{"formula": "lanthanum heptatantalate", "sg": "P-6c2, no. 188", "case": "Ga interstitial (Ga_i)", "xc": "the study of a defect (r2SCAN, against HSE06's band edges)", "defect's formation energy in mid-gap, under the growth that favours it [eV]": -1.91, "interstitial's formation energy in mid-gap, from its element [eV]": -1.91}
{"formula": "γ-TeO2", "sg": "P212121", "case": "interstitial Sc", "xc": "the study of a defect (r2SCAN, against HSE06's band edges)", "defect's formation energy in mid-gap, under the growth that favours it [eV]": 3.29, "interstitial's formation energy in mid-gap, from its element [eV]": -4.31}
{"formula": "Bi3O2Se3", "sg": "I4/mmm, no. 139", "case": "Ni interstitial (Ni_i)", "xc": "the study of a defect (r2SCAN+rVV10, against HSE06's band edges)", "defect's formation energy in mid-gap, under the growth that favours it [eV]": 1.27, "interstitial's formation energy in mid-gap, from its element [eV]": 0.23}
{"formula": "AlInP2", "sg": "P-4m2, no. 115", "case": "Ar interstitial (Ar_i)", "xc": "the study of a defect (r2SCAN, against HSE06's band edges)", "defect's formation energy in mid-gap, under the growth that favours it [eV]": 4.74, "interstitial's formation energy in mid-gap, from its element [eV]": 4.74}
{"formula": "AlInCu2Te4", "sg": "I-4, no. 82", "case": "Cu-site Ru (Ru_Cu)", "xc": "the study of a defect (r2SCAN+rVV10, against HSE06's band edges)", "defect's formation energy in mid-gap, under the growth that favours it [eV]": 2.57}
{"formula": "Li3PaS4", "sg": "P2/c", "case": "Zr on Pa's site", "xc": "the study of a defect (r2SCAN, against HSE06's band edges, with one trapped carrier's self-interaction removed)", "defect's formation energy in mid-gap, under the growth that favours it [eV]": 0.17}
{"formula": "In3GaO6", "sg": "R-3", "case": "Sn on In's site", "xc": "the study of a defect (r2SCAN, against HSE06's band edges)", "defect's formation energy in mid-gap, under the growth that favours it [eV]": -1.45}
{"formula": "Cu2HgGeSeS3", "sg": "Cm", "case": "Ti on Cu's site", "xc": "the study of a defect (r2SCAN, against HSE06's band edges)", "defect's formation energy in mid-gap, under the growth that favours it [eV]": 1.69}
{"formula": "Bi2Sr2Se5", "sg": "P-3m1, no. 164", "case": "As interstitial (As_i)", "xc": "the study of a defect (r2SCAN+rVV10, against HSE06's band edges)", "defect's formation energy in mid-gap, under the growth that favours it [eV]": 1.39, "interstitial's formation energy in mid-gap, from its element [eV]": 1.39}
{"formula": "Y2CaO4", "sg": "Fd-3m, no. 227", "case": "O vacancy (V_O)", "xc": "the study of a defect (r2SCAN, against HSE06's band edges)", "defect's formation energy in mid-gap, under the growth that favours it [eV]": -0.70}
{"formula": "alpha-germanium monosulfide", "case": "Ge-site Ag (Ag_Ge)", "xc": "the study of a defect (r2SCAN+rVV10, against HSE06's band edges)", "defect's formation energy in mid-gap, under the growth that favours it [eV]": 0.23}
{"formula": "AcH2I", "sg": "P-3m1", "case": "N on H's site", "xc": "the study of a defect (r2SCAN+rVV10, against HSE06's band edges)", "defect's formation energy in mid-gap, under the growth that favours it [eV]": 1.55}
{"formula": "Sn2GeSi", "sg": "I-42d", "case": "interstitial Li", "xc": "the study of a defect (r2SCAN, against HSE06's band edges)", "defect's formation energy in mid-gap, under the growth that favours it [eV]": 0.30, "interstitial's formation energy in mid-gap, from its element [eV]": -0.35}
{"formula": "beta-indium monoselenide", "sg": "P6_3/mmc, no. 194", "case": "Zn interstitial (Zn_i)", "xc": "the study of a defect (r2SCAN+rVV10, against HSE06's band edges)", "defect's formation energy in mid-gap, under the growth that favours it [eV]": 1.36, "interstitial's formation energy in mid-gap, from its element [eV]": 1.01}
{"formula": "MgCa2O3", "sg": "P-3m1, no. 164", "case": "Mg-site In (In_Mg)", "xc": "the study of a defect (r2SCAN, against HSE06's band edges, with one trapped carrier's self-interaction removed)", "defect's formation energy in mid-gap, under the growth that favours it [eV]": -0.38, "defect's formation energy in mid-gap on its cheapest site, under the growth that favours it [eV]": -0.38}
{"formula": "AlHg2AgSe4", "sg": "I-42m, no. 121", "case": "S interstitial (S_i)", "xc": "the study of a defect (r2SCAN+rVV10, against HSE06's band edges)", "defect's formation energy in mid-gap, under the growth that favours it [eV]": 1.48, "interstitial's formation energy in mid-gap, from its element [eV]": 1.10}
{"formula": "SrO3", "sg": "Aea2", "case": "Cs on Sr's site", "xc": "the study of a defect (r2SCAN, against HSE06's band edges, with one trapped carrier's self-interaction removed)", "defect's formation energy in mid-gap, under the growth that favours it [eV]": 0.45}
{"formula": "zinc indium telluride", "sg": "I-4, no. 82", "case": "Te vacancy (V_Te)", "xc": "the study of a defect (r2SCAN+rVV10, against HSE06's band edges)", "defect's formation energy in mid-gap, under the growth that favours it [eV]": 1.45}
{"formula": "3C-SiC", "sg": "F-43m", "case": "Cu on Si's site", "xc": "the study of a defect (r2SCAN, against HSE06's band edges)", "defect's formation energy in mid-gap, under the growth that favours it [eV]": 4.64}
{"formula": "Ga7Te10", "sg": "R32, no. 155", "case": "Ga-site Ca (Ca_Ga)", "xc": "the study of a defect (r2SCAN+rVV10, against HSE06's band edges)", "defect's formation energy in mid-gap, under the growth that favours it [eV]": 0.89}
{"formula": "TaHfN3", "sg": "Pnma, no. 62", "case": "Hf-site As (As_Hf)", "xc": "the study of a defect (r2SCAN, against HSE06's band edges)", "defect's formation energy in mid-gap, under the growth that favours it [eV]": 4.67, "defect's formation energy in mid-gap on its cheapest site, under the growth that favours it [eV]": 4.67}
{"formula": "Ga2InAs3", "sg": "Cc, no. 9", "case": "In-site Ca (Ca_In)", "xc": "the study of a defect (r2SCAN+rVV10, against HSE06's band edges)", "defect's formation energy in mid-gap, under the growth that favours it [eV]": 1.79, "defect's formation energy in mid-gap on its cheapest site, under the growth that favours it [eV]": 1.79}
{"formula": "Al4BaO7", "sg": "Pnma, no. 62", "case": "Ag interstitial (Ag_i)", "xc": "the study of a defect (r2SCAN, against HSE06's band edges)", "defect's formation energy in mid-gap, under the growth that favours it [eV]": 1.70, "mid-gap cost of interstitial Ag from its element [eV]": 1.70}
{"formula": "wurtzite InSb", "sg": "P63mc", "case": "B on In's site", "xc": "the study of a defect (r2SCAN+rVV10, against HSE06's band edges)", "defect's formation energy in mid-gap, under the growth that favours it [eV]": 1.83}
{"formula": "cobalt antimony sulfide", "sg": "P2_13, no. 198", "case": "Cd interstitial (Cd_i)", "xc": "the study of a defect (r2SCAN, against HSE06's band edges)", "defect's formation energy in mid-gap, under the growth that favours it [eV]": 6.27, "interstitial's formation energy in mid-gap, from its element [eV]": 5.17}
{"formula": "Mg2GeSiN4", "sg": "Pmn2_1, no. 31", "case": "Ag interstitial (Ag_i)", "xc": "the study of a defect (r2SCAN, against HSE06's band edges)", "defect's formation energy in mid-gap, under the growth that favours it [eV]": 5.76, "mid-gap cost of interstitial Ag from its element [eV]": 5.76}
{"formula": "3R-molybdenum diselenide", "case": "Se-site N (N_Se)", "xc": "the study of a defect (r2SCAN+rVV10, against HSE06's band edges)", "defect's formation energy in mid-gap, under the growth that favours it [eV]": 1.16, "defect's formation energy in mid-gap on its cheapest site, under the growth that favours it [eV]": 1.16}
{"formula": "orthorhombic PZO", "case": "Pb-site Ag (Ag_Pb)", "xc": "the study of a defect (r2SCAN, against HSE06's band edges)", "defect's formation energy in mid-gap, under the growth that favours it [eV]": 0.46}
{"formula": "PdGeS3", "sg": "C2/m, no. 12", "case": "Ge-site Bi (Bi_Ge)", "xc": "the study of a defect (r2SCAN+rVV10, against HSE06's band edges)", "defect's formation energy in mid-gap, under the growth that favours it [eV]": 1.73}
{"formula": "BiAl2P", "sg": "I-42d, no. 122", "case": "H interstitial (H_i)", "xc": "the study of a defect (r2SCAN+rVV10, against HSE06's band edges)", "defect's formation energy in mid-gap, under the growth that favours it [eV]": 1.33}
{"formula": "In4AsP3", "sg": "Amm2, no. 38", "case": "In-site Zn (Zn_In)", "xc": "the study of a defect (r2SCAN, against HSE06's band edges)", "defect's formation energy in mid-gap, under the growth that favours it [eV]": 0.37}
{"formula": "Ta6Ca4O19", "sg": "I23, no. 197", "case": "Li interstitial (Li_i)", "xc": "the study of a defect (r2SCAN, against HSE06's band edges)", "defect's formation energy in mid-gap, under the growth that favours it [eV]": -1.48, "interstitial's formation energy in mid-gap, from its element [eV]": -2.73}